Computed values

low-density amorphous InGaZnO4 (4.75 g/cm³), O atom (bonded to 2 In, 1 Ga and 1 Zn at 1.92 to 2.25 Å), defect-free, melt-quenched sample 4
functional: HSE06 on r²SCAN geometries
remark: such values missed their lab check; a learned potential made the glass
electric quadrupole coupling constant C_Q of the O-17 nucleus: 2.68 MHz